Compound  Space group  Case  Method  Formation enthalpy [eV]
BaAg4Sb2  R-3m, No. 166  neutral Ag monovacancy (10-fold site), supercell size: 28 atoms, reference: pure elements  DFT (PBEsol)  0.4